DFT results

At the harmonic transition-state theory on rev-vdW-DF2 level, the cleavage of adsorbed CH3NC(CH3)(O)NCH3 into a surface-bound N,N'-dimethylacetamidinate ligand and one oxygen adatom on Rh(111) (Me-amd: N,N'-dimethylacetamidinate) (remark: this method missed its lab check on barriers) shows a log10 k_fwd (s⁻¹) at 200 °C of 8.5, a log10 k_fwd (s⁻¹) at 300 °C of 9.4, a log10 k_fwd (s⁻¹) at 400 °C of 10.0 and a log10 of the backward rate constant in site⁻¹ s⁻¹ at 300 °C and unit coverages of -1.0.